compound, space group, case, theory, remark, result
trigonal CsLiZrF₆, P312, -1.5% (0001) biaxial strain, GGA-PBEsol, -, hole effective mass (harmonic mean over directions) 2.226 m₀; energy relative to the unstrained structure 1.317 meV per atom; direction-averaged in-plane stress σ_ip (positive for tension) -0.758 GPa
triclinic Mg₂V₂O₇, -, "+1% [010] uniaxial strain, lateral dimensions fixed", GGA-PBEsol, doubtful, hole effective mass (harmonic mean over directions) 2.517 m₀
rhombohedral TlInF₆, R-3, keeping the TlGaF₆ lattice, WC, doubtful, hole effective mass (harmonic mean over directions) 1.881 m₀
tetragonal ScPb₂TaO₆, P4/mmm, -, vdW-DF-cx, doubtful, hole effective mass (harmonic mean over directions) 0.489 m₀
tetragonal HgF, I4/mmm, -, r2SCAN+D3(BJ), -, hole effective mass (harmonic mean over directions) 3.822 m₀
monoclinic Sr₂SnGeO₆, C2/m, -, r2SCAN-L, doubtful, hole effective mass (harmonic mean over directions) 1.197 m₀
wurtzite AlP, P6₃mc, -0.75% (0001) biaxial strain, GGA-PBEsol, -, hole effective mass (harmonic mean over directions) 0.435 m₀; energy relative to the unstrained structure 1.363 meV per atom; direction-averaged in-plane stress σ_ip (positive for tension) -1.434 GPa
monoclinic C₈H₈N₂S₂, C2/c, at 3 GPa, r2SCAN+D3(BJ), doubtful, hole effective mass (harmonic mean over directions) 1.530 m₀
AgYS2, R3m, -, GGA-PBEsol, -, hole effective mass (harmonic mean over directions) 0.516 m₀; median optical transition energy 4.887 eV
Li2BeSnSe4, I-4, at 1 GPa, SG4, -, hole effective mass (harmonic mean over directions) 0.513 m₀
GeH3Cl, Cmc21, on the lattice of SiH3Cl, vdW-DF, doubtful, hole effective mass (harmonic mean over directions) 1.633 m₀
Ga₂SeS, -, isolated sheet, LDA+SOC, -, hole effective mass (harmonic mean over directions) 3.011 m₀
rhombohedral CsNaInBi, R3m, -, r2SCAN meta-GGA, -, hole effective mass (harmonic mean over directions) 0.399 m₀
hexagonal In₂TeSe, P6₃mc, -, mTASK, -, hole effective mass (harmonic mean over directions) 0.360 m₀
InNbO4, P2/c, -, GGA-PBEsol, -, hole effective mass (harmonic mean over directions) 1.946 m₀
orthorhombic CdMg₃O₄, Pmm2, -, mBJ, doubtful, hole effective mass (harmonic mean over directions) 2.774 m₀
orthorhombic CClN, Pmmn, -, HLE17, doubtful, hole effective mass (harmonic mean over directions) 4.775 m₀
ZrMo2Se8, P-3m1, -, DFT-LDA, doubtful: the gap is so narrow that the bands may be inverted, hole effective mass (harmonic mean over directions) 0.463 m₀
triclinic C₄H₂₀Cl₆Ir₂O₆, P-1, "+1.6% biaxial strain in (001), no Poisson relaxation", r2SCAN+D3(BJ), doubtful, hole effective mass (harmonic mean over directions) 7.948 m₀
cubic Mg₆SnO₈, Fm-3m, -, MS0, doubtful, hole effective mass (harmonic mean over directions) 1.607 m₀
orthorhombic PbBe₃S₃Se, Pmm2, -, GGA-PBEsol, doubtful, hole effective mass (harmonic mean over directions) 0.503 m₀
CaCdOS, P63mc, -, r2SCAN meta-GGA, -, hole effective mass (harmonic mean over directions) 0.569 m₀
Cu2ZnTiSe4, I-42m, -, GGA-PBEsol, -, hole effective mass (harmonic mean over directions) 1.710 m₀
tetragonal MgPbP₂, I-42d, "+2.4% [001] uniaxial strain, lateral dimensions fixed", r2SCAN meta-GGA, -, hole effective mass (harmonic mean over directions) 0.201 m₀; median optical transition energy 2.938 eV; energy relative to the unstrained structure 3.542 meV per atom; uniaxial stress (tension positive) 1.810 GPa